Calculated properties

[optB88-vdW//r2SCAN+rVV10] bare (110) face of tungsten, reaction [C2H5O]* + HfI4 → I* + [C2H5O]HfI3 at a full inhibitor layer of ethanol (bound by EtOH → C2H5O* + ½ H2; 6.7 per nm²), cell footprint 1.48 nm² (remark: not checked against measurements; a lower path may exist; from a constrained structure, not a true saddle): transition-state energy (relative to the separated reactants) = 0.13 eV, activation barrier (from the adsorbed state) = 0.89 eV